Simulation summary

aqueous cleavage of the Ge-O bond of Ge(GeH3)3-OH (a cluster model of germanium) by acid hydrolysis with H3O⁺, 3 further explicit waters, etchant at 1 mol/L, associative path by ωB97M-V/SMD//B3LYP-D4 (remark: this method missed its lab check; the vibrations don't confirm a saddle) → electronic energy of the second transition state relative to the separated reactants (Ge-O breaks and H transfer) -28.5 kJ/mol
water-induced splitting of the Si–N linkage of SiF3-NHSiH3 (a molecular model of silicon nitride) in aqueous media, 2 further explicit waters, in pure water, associative path by ωB97M-V/SMD//B3LYP-D4 (remark: this method missed its lab check) → electronic energy of the third intermediate relative to the separated reactants (adduct) -45.8 kJ/mol, electronic energy of the fourth transition state relative to the separated reactants (H transfer) -38.0 kJ/mol, electronic energy of the fourth intermediate relative to the separated reactants (adduct) -81.9 kJ/mol, electronic energy of the product complex relative to the separated reactants -115.6 kJ/mol
transition state in the aqueous oxidation of the Ge-H bond of GeH2(GeH3)-H (a cluster model of germanium) by peracetic acid with HF, 3 further explicit waters, etchant at 1 mol/L, its parts already together, one-step oxidation; at this point: Ge-O forms, H-O forms, Ge-H breaks, O-O breaks and 2 H transfers by ωB97M-V/SMD//B3LYP-D4 (remark: probably too high, as this functional overestimates saddles with a long O-O bond) → Ge-H Wiberg bond order (bond to the leaving group) 0.67, intrinsic atomic orbital charge on the central Ge 0.33 e, intrinsic atomic orbital charge on the leaving H 0.01 e, Ge-O Wiberg bond order (forming bond) 0.11
gas-phase reaction Nb(CH3)3Cl2 + HI → Nb(CH3)2Cl2I + CH4 by ωB97M-V//ωB97X-D3(BJ) → Eckart tunneling factor at the highest transition state (100 °C) 1.1, Eckart tunneling factor at the highest transition state (200 °C) 1.1, Eckart tunneling factor at the highest transition state (300 °C) 1, Eckart tunneling factor at the highest transition state (400 °C) 1
Ge(SiH3)(OH)F-SiH3 + HO2⁻ reaction in aqueous solution (Ge–Si bond oxidation, SiGe cluster model), 3 further explicit waters, etchant at 1 mol/L, multistep oxidation by LC-ωPBE-D3(BJ)/SMD//B3LYP-D4 (remark: this method missed its lab check; the change with temperature is unreliable; ωB97M-V's barriers for Ge and SiGe are far above those from measured etch rates) → log10 of the Eyring rate per bond in s⁻¹ (80 °C, 1 mol/L of etchant) 4.2
an extra Ni atom in amorphous SiOCN with 11% H, charge 0, mean over cells' lowest sites by HSE06 on r2SCAN geometries (remark: not checked against measurements; the glass is a bond-switching model) → solution energy (against a free Ni atom) -2.32 eV
Si(100)-(2×1):H (one H per dimer atom), reaction Si-H* + PO(OMe)3 → Si-PO(OMe)2* + MeOH (ligand exchange on a hydrogen-ended surface), 1.18 nm² cell by HSE06-D3(BJ)//r2SCAN+rVV10 with a ωB97M-V cluster correction (remark: not checked against measurements) → adsorption energy before reaction (negative if bound) -0.58 eV, reaction energy (from the separated reactants to the separated products) 0.31 eV, reaction energy (from the separated reactants to the adsorbed products, before desorption) 0.05 eV, desorption energy of the gaseous product 0.26 eV
zircon-type ZrSiO4, F incorporated on the O sublattice neighboring Al incorporated on the Si sublattice (F(O)–Al(Si)), charge -1, spin 1/2, about Cs symmetry, nucleus: Zr with 7 O at 2.16 to 2.34 Å and 1 F at 2.25 Å, with the most spin by r2SCAN on HSE06 geometries (remark: hardly checked against measurements for such a metal; much of the isotropic part may be the PAW potential's error; the isotropic part is numerically unsure by about 3 MHz; the orbital term is left out, and may be large; the isotropic part lacks core polarization; in a test radical the isotropic part was over 25% off the all-electron value) → isotropic ⁹¹Zr hyperfine coupling a 170 MHz
surface reaction CH2C(CH2)NC_ads → CH2CCH2_ads + CN_ads at the Ni/Si-terminated (111) surface of NiSi by harmonic transition-state theory on RPBE//rev-vdW-DF2 → log10 of the backward rate constant in s⁻¹ (300 °C, per site at unit coverages) 4.4
free-standing monolayer h-BN with a 13-atom hole (the three rings about one B) whose 9 rim atoms each carry one H, in a periodic sheet of 92 atoms by HSE06-D3(BJ) on r2SCAN+rVV10 geometries → calculated gap between the filled and empty levels at Γ 5.57 eV
gas-phase reaction TiPhCl3 → TiCl3 + Ph by a collision-limit estimate on r2SCAN-D4//PBE0-D3(BJ) (remark: not checked against measurements) → log10 of an upper bound on the high-pressure rate constant in s⁻¹ (400 °C) -1.2
OH-containing amorphous SiO2 (OH/Si molar ratio 1/6, cell composition Si36O75H6), reaction Si-OH + CH3OH → Si-OCH3 + H2O of one molecule with one Si-OH bond, at one 1.61 Å bond picked as typical, with the attacked Si bonded to 4 O, and the leaving O to 1 H and 1 Si at an angle of 122° to the bond by rev-vdW-DF2 on r2SCAN+rVV10 geometries (remark: the same calculation in r2SCAN+rVV10 missed its lab check on reaction energies; the glass is a bond-switching model) → reaction energy (from the free gas and the empty glass, with the by-product removed to the gas, negative if favourable) 0.11 eV
Ga-Zn-O in the amorphous phase (Ga:Zn at. ratio 2:1), O atom (neighbours Ga at 1.84 Å (which has 5 O), Ga at 1.86 Å (4 O), Ga at 1.96 Å (3 O); 2.85 Å from the defect) at an O vacancy (charge 0; the missing O was bonded to 3 Ga; nearest metals Ga at 1.5 Å, Ga at 1.9 Å, Ga at 2.2 Å, Ga at 3.1 Å and Zn at 3.4 Å) by HSE06 ΔSCF on r2SCAN geometries (remark: not checked against measurements; a learned potential made the glass; includes a lasting rearrangement of the glass) → core-level O 1s binding-energy shift (relative to its element's mean in the defect-free film) 0.05 eV
gallium(III) nitride, Ge incorporated on the Ga sublattice neighboring Be incorporated on the Ga sublattice (Ge(Ga)–Be(Ga)), in its lowest form at each charge by DFT-r2SCAN (remark: not checked against measurements) → relaxation volume (charge 0) -8.2 Å³, slope of the formation energy with tensile biaxial strain in the (001) plane (charge 0) 164 meV/%, slope of the formation energy with tensile strain under uniaxial stress along [100] (charge 0, minimum over orientations) 54 meV/%, slope of the formation energy with tensile strain under uniaxial stress along [100] (charge 0, maximum over orientations) 56 meV/%
polar o-ZrO2 co-doped with cation-site Sc (6.25%) and anion-site Cl (3.12%), stress-free, one quasi-random Zr30Sc2O62Cl2 cell, uniform polarization reversal with oxygen crossing the cation planes, through Pbcm by r2SCAN+rVV10 → mean travel of the anions relative to the cations 0.677 Å, effective charge of an anion over its travel -1.98 e
reaction AlH3(N(CH3)3)* → AlH3* + N(CH3)3* on Al/Ni-terminated NiAl(110) precovered with 2.1 PF3 per nm², 0.94 nm² cell by harmonic transition-state theory on rev-vdW-DF2 (remark: this method missed its lab check on clean surfaces' barriers; only an estimate, as no saddle converged; may be too fast, as any rise to the separated fragments isn't counted) → log10 of the forward rate constant in s⁻¹ (200 °C) 5.4, log10 of the forward rate constant in s⁻¹ (300 °C) 7.0, log10 of the forward rate constant in s⁻¹ (400 °C) 8.1, log10 of the reaction probability per collision from the gas (300 °C, if the layer doesn't block it) 0.0